Calculated properties

According to the study of a defect in DD-RSH-CAM (with r2SCAN+rVV10's lattice and size correction), a bismuth self-interstitial in Ba$_2$CaBi$_2$ (Cmc2$_1$, #36) has a depth of the defect donor level below the conduction band edge (DD-RSH-CAM functional) of 0.68 eV, a defect acceptor ionization energy E$_A$ − E$_V$ from DD-RSH-CAM of 0.79 eV and a deepest defect level from the nearest band edge (DD-RSH-CAM) of 0.68 eV.